Sc(Me-amd)3 adsorbed on Al/Sc-terminated Al3Sc(111) precovered with 2.5 CH3CH(CH2)CH3 per nm², 2.03 nm² cell, Me-amd: N,N'-dimethylacetamidinate by rev-vdW-DF2 => minimum bond length from adsorbed-species scandium to surface aluminum 2.96 angstrom, nearest-neighbour distance from adsorbate Sc to surface Sc 3.59 angstrom, minimum bond length from adsorbed-species nitrogen to surface scandium 2.29 angstrom, minimum bond length from adsorbed-species nitrogen to surface aluminum 2.06 angstrom, longest Sc-N bond length in the adsorbate 2.42 angstrom, longest C-N bond length in the adsorbate 1.47 angstrom